DFT results

LC-ωPBE gives an AsGaIn≡As• centre near the interface of Al2O3 on As-terminated In0.5Ga0.5As(001) (1.4 Å into the In0.5Ga0.5As from interface 2, the lower As-terminated (001) face of In0.5Ga0.5As against Al2O3, total charge 0, reaction: among the atoms of As• + H2S, a step that forms As-S) (remark: one path at one site in one model; not checked against measurements) an energy of the final state with respect to the neutral dangling bond plus free H2S of -0.35 eV.